First-principles data

## low-density amorphous InGaZnO4 (5.53 g/cm³), O atom (bonded to 1 In, 1 Ga and 2 Zn; to 1 Ga and 2 Zn without the defect; 3.53 Å from the defect) at an O vacancy (charge 0; the missing O was bonded to 1 In, 2 Ga and 1 Zn; nearest metals Ga at 1.7 Å, Zn at 1.8 Å, In at 2.4 Å, Ga at 2.5 Å and Ga at 3.4 Å)
LAK on r²SCAN geometries results
remark: such values missed their lab check; a learned potential made the glass; the sign means little, as η is near 1
electric quadrupole coupling constant C_Q of the O-17 nucleus: -2.91 MHz